DFT results

[r²SCAN+rVV10] amorphous-phase GeO2, reaction Ge-O + HCl → Ge-Cl + H-O of one molecule with one Ge-O bond, at the top of the reaction barrier for one typical 1.74 Å bond, first shell of attacked Ge: 4 O, of departing O: 2 Ge, starting angle at O 126° (remark: a learned potential made the glass; the highest of 2 saddles; the attacked bond doesn't fully break): net charge on the attacked Ge by Bader partitioning = 2.43 e, net Bader charge on the departing O = -1.29 e, Bader charge of the molecule-derived Cl = -0.62 e, net atomic charge of the transferred H from Bader analysis = 0.68 e
[r²SCAN+rVV10] amorphous-phase GeSe2, reaction Ge-Se + HBr → Ge-Br + H-Se of one molecule with one Ge-Se bond, at a single Ge–Se bond (length 2.44 Å) picked for a low-lying product, the Ge attacked having 2 Se bonded and the Se leaving having 2 Ge, angled 94° to the bond, product structure (remark: a learned potential made the glass): net charge on the attacked Ge by Bader partitioning = 0.80 e, net Bader charge on the departing Se = -0.18 e, Bader charge of the molecule-derived Br = -0.52 e, net atomic charge of the transferred H from Bader analysis = -0.02 e